First-principles data

Crystal & System & Method & Remark & Result \\
\hline
amorphous In-Ga-Zn oxide (In:Ga:Zn = 1:2:1) & Ga atom (bonded to 4 O; 3.40 Å from the defect) (the lower in coupling of 2 such) at an O vacancy (charge +2; the missing O was bonded to 1 In, 1 Ga and 1 Zn; nearest metals Ga at 1.9 Å, Zn at 2.1 Å, In at 3.0 Å, In at 3.1 Å and In at 3.4 Å) & r2SCAN & such values missed their lab check; a learned potential made the glass; the structure isn't a minimum in HSE06; includes a lasting rearrangement of the glass & ⁷¹Ga quadrupole coupling C_Q (eQV_zz/h) -9.7 MHz; quadrupolar asymmetry parameter η$_Q$ 0.46 \\
amorphous Ga-Zn oxide (Ga:Zn = 2:1) & Ga atom (bonded to 4 O; 3.14 Å from the defect) at interstitial H (charge -1; as H on metal; nearest metals Ga at 1.6 Å, Ga at 2.5 Å, Zn at 2.6 Å, Ga at 2.9 Å and Ga at 3.1 Å) & r2SCAN & such values missed their lab check; a learned potential made the glass; usually not the lowest form at this charge & ⁷¹Ga quadrupole coupling C_Q (eQV_zz/h) 11.7 MHz; quadrupolar asymmetry parameter η$_Q$ 0.77 \\
amorphous indium-gallium oxide (1:1 In:Ga) & Ga atom (bonded to 4 O; to 5 O without the defect; 2.31 Å from the defect) at an O vacancy (charge +2; the missing O was bonded to 3 In and 1 Ga; nearest metals In at 2.0 Å, In at 2.1 Å, Ga at 2.3 Å, In at 2.5 Å and Ga at 3.3 Å) & LAK on r²SCAN geometries & such values missed their lab check; a learned potential made the glass & ⁷¹Ga quadrupole coupling C_Q (eQV_zz/h) 31.2 MHz \\
amorphous In-Ga-Zn-O (In:Ga:Zn = 2:3:1) & Ga atom (bonded to 4 O at 1.86 to 1.90 Å), no defects, quench #3 & r2SCAN & such values missed their lab check; a learned potential made the glass & ⁷¹Ga quadrupole coupling C_Q (eQV_zz/h) -11.7 MHz; quadrupolar asymmetry parameter η$_Q$ 0.78 \\
amorphous Ga-Zn oxide (Ga:Zn = 5:1) & Ga atom (bonded to 4 O; 3.80 Å from the defect) at an O vacancy holding one H (charge -1; as H on metal; the missing O was bonded to 2 Ga and 1 Zn; nearest metals Ga at 1.4 Å, Ga at 1.8 Å, Zn at 2.8 Å, Ga at 3.2 Å and Ga at 3.3 Å) & r2SCAN & such values missed their lab check; a learned potential made the glass; metals trap two of the electrons & ⁷¹Ga quadrupole coupling C_Q (eQV_zz/h) 19.2 MHz; quadrupolar asymmetry parameter η$_Q$ 0.57 \\
amorphous In-Ga-Zn oxide (In:Ga:Zn = 2:1:1) & Ga atom (bonded to 4 O; 3.70 Å from the defect) at interstitial H (charge -1; as H on metal; nearest metals In at 1.8 Å, In at 2.7 Å, Zn at 2.8 Å, Zn at 2.9 Å and Zn at 3.5 Å) & LAK on r²SCAN geometries & such values missed their lab check; a learned potential made the glass; usually not the lowest form at this charge; the sign means little, as η is near 1 & ⁷¹Ga quadrupole coupling C_Q (eQV_zz/h) -10.3 MHz \\
amorphous In-Ga-Zn oxide (In:Ga:Zn = 1:3:6) & Ga atom (neighbours O at 1.82, 1.88, 1.89 and 1.89 Å; nearest metal Ga at 3.02 Å; 2.87 Å from the defect) at interstitial H (charge +1; as a hydroxyl; nearest metals Ga at 2.4 Å, Ga at 2.5 Å, Zn at 2.6 Å, Zn at 2.7 Å and Ga at 2.9 Å) & HSE06 on r²SCAN geometries & such values missed their lab check; a learned potential made the glass & ⁷¹Ga quadrupole coupling C_Q (eQV_zz/h) 10.0 MHz; quadrupolar asymmetry parameter η$_Q$ 0.66 \\
amorphous indium-gallium oxide (1:5 In:Ga) & Ga atom (bonded to 4 O at 1.81 to 1.92 Å), no defects, quench #3 & HSE06 on r²SCAN geometries & such values missed their lab check; a learned potential made the glass & ⁷¹Ga quadrupole coupling C_Q (eQV_zz/h) -19.3 MHz \\
amorphous In-Ga oxide (In:Ga = 1:2) & Ga atom (bonded to 5 O at 1.90 to 2.18 Å) (the higher in coupling of 2 such), defect-free, quenched sample 4 & r2SCAN & such values missed their lab check; a learned potential made the glass & ⁷¹Ga quadrupole coupling C_Q (eQV_zz/h) -10.9 MHz; quadrupolar asymmetry parameter η$_Q$ 0.55 \\
amorphous In-Ga-Zn oxide (In:Ga:Zn = 1:1:4) & Ga atom (bonded to 4 O; 3.80 Å from the defect) at an O vacancy holding one H (charge -1; as H on metal; the missing O was bonded to 1 In and 2 Zn; nearest metals Zn at 1.6 Å, Zn at 1.8 Å, In at 1.8 Å, In at 2.8 Å and Zn at 2.8 Å) & LAK on r²SCAN geometries & such values missed their lab check; a learned potential made the glass; metals trap two of the electrons, and in HSE06 such forms are almost never as stable as charge +1 & ⁷¹Ga quadrupole coupling C_Q (eQV_zz/h) 15.5 MHz \\
amorphous InGaZnO$_4$ quenched at 3 K/ps & Ga atom (bonded to 4 O; 3.79 Å from the defect) at interstitial H (charge +1; as a hydroxyl; nearest metals Ga at 2.5 Å, In at 2.7 Å, Ga at 2.9 Å, In at 3.1 Å and Zn at 3.1 Å) & LAK on r²SCAN geometries & such values missed their lab check; a learned potential made the glass & ⁷¹Ga quadrupole coupling C_Q (eQV_zz/h) 17.7 MHz \\
amorphous In-Ga-Zn-O (In:Ga:Zn = 10:1:1) & Ga atom (neighbours O at 1.85, 1.85, 2.03 and 2.12 Å; H at 1.66 Å; nearest metal In at 3.04 Å; 1.66 Å from the defect) at an O vacancy holding two H (charge +2; as one H on metal and a hydroxyl; the missing O was bonded to 3 In and 1 Ga; nearest metals Ga at 1.8 Å, In at 2.2 Å, In at 2.5 Å, In at 2.8 Å and In at 3.6 Å) & r2SCAN & such values missed their lab check; a learned potential made the glass; includes a lasting rearrangement of the glass & ⁷¹Ga quadrupole coupling C_Q (eQV_zz/h) 15.9 MHz; quadrupolar asymmetry parameter η$_Q$ 0.65 \\
amorphous In-Ga-Zn-O (In:Ga:Zn = 2:1:3) & Ga atom (with a share of the trapped electrons; neighbours O at 1.91, 1.92 and 1.99 Å; nearest metal Zn at 2.59 Å; 1.39 Å from the defect) at an O vacancy (charge 0; the missing O was bonded to 1 Ga and 2 Zn; nearest metals Ga at 1.4 Å, Zn at 1.5 Å, Zn at 2.1 Å, Zn at 3.1 Å and In at 3.5 Å) & r2SCAN & such values missed their lab check; a learned potential made the glass & ⁷¹Ga quadrupole coupling C_Q (eQV_zz/h) -22.8 MHz; quadrupolar asymmetry parameter η$_Q$ 0.70 \\
amorphous Ga-Zn oxide (Ga:Zn = 1:2) & Ga atom (bonded to 4 O; 2.44 Å from the defect) at interstitial H (charge +1; as a hydroxyl; nearest metals Ga at 2.3 Å, Zn at 2.4 Å, Ga at 2.4 Å, Ga at 2.6 Å and Zn at 2.7 Å) & LAK on r²SCAN geometries & such values missed their lab check; a learned potential made the glass; the sign means little, as η is near 1 & ⁷¹Ga quadrupole coupling C_Q (eQV_zz/h) 12.5 MHz \\
amorphous gallium-zinc oxide (1:1 Ga:Zn) & Ga atom (bonded to 4 O; 3.39 Å from the defect) at interstitial H (charge -1; as H on metal; nearest metals Zn at 1.6 Å, Zn at 1.8 Å, Ga at 2.8 Å, Zn at 2.9 Å and Zn at 2.9 Å) & r2SCAN & such values missed their lab check; a learned potential made the glass; usually not the lowest form at this charge & ⁷¹Ga quadrupole coupling C_Q (eQV_zz/h) 12.0 MHz; quadrupolar asymmetry parameter η$_Q$ 0.69 \\
amorphous In-Ga-Zn oxide (In:Ga:Zn = 1:4:1) & Ga atom (bonded to 4 O at 1.82 to 1.86 Å) (the 2nd highest in coupling of 3 such), defect-free, quenched sample 3 & r2SCAN & such values missed their lab check; a learned potential made the glass & ⁷¹Ga quadrupole coupling C_Q (eQV_zz/h) 16.2 MHz; quadrupolar asymmetry parameter η$_Q$ 0.83 \\